At the vdW-DF3-opt2 level, Zn2SnPbAs2Sb2 (P1) (remark: doubtful: it includes the strain energy of another functional's geometry) shows an energy of formation of 0.01 eV/atom.
At the PET-OMat-S (machine-learned potential) level, Fe2Co5Ni3 (P3m1, #156) shows an energy of formation of 0.01 eV/atom.
According to MS-PBEl, HfCdGa2 (P4/mmm, #123) has an energy of formation of -0.31 eV/atom.
According to r²SCAN, LaNiO3 (Pm-3m) has an energy of formation of -2.49 eV/atom.